sarcopside-type Ni<sub>3</sub>(PO<sub>4</sub>)<sub>2</sub> by r2SCAN+U → ΔE for O<sub>2</sub> release 5.73 eV per molecule, relative mass loss Δm/m<sub>0</sub> for the first O<sub>2</sub> release step 4.4 %
SnPO<sub>3</sub>Cl<sub>3</sub> in #2 by r2SCAN (remark: the crystal is unstable) → ΔE for O<sub>2</sub> release 5.67 eV per molecule